Calculated properties

Si5C3 (P-43m) by Tersoff (force field) → alloy formation energy referenced to the Fd-3m phases of carbon and silicon -125.5 meV atom⁻¹
ScInN2 (Pmmn), (010) surface, 9.1 Å film by DFT (PBEsol) → EA 2.79 eV